DFT results

| Crystal | Symmetry | Method | Remark | Alloy formation energy referenced to the Im-3m phases of lithium and sodium [meV per atom] |
|---|---|---|---|---|
| trigonal LiNa2 | P-3m1, trigonal | PW91 | doubtful: it includes the strain energy of another functional's geometry | 44.80 |
| trigonal Li5Na | P-3m1, trigonal | PET-MAD-S 1.6 (machine-learned potential) | - | 28.29 |